First-principles data

Within PBEsol, hexagonal RbCuSe (space group #194) is found to have a K_0 of 39 GPa.
orthorhombic ordered InP0.5Sb0.5 (space group #26) was studied in PET-MAD-S 1.6 (machine-learned potential), where its K_0 equals 52 GPa.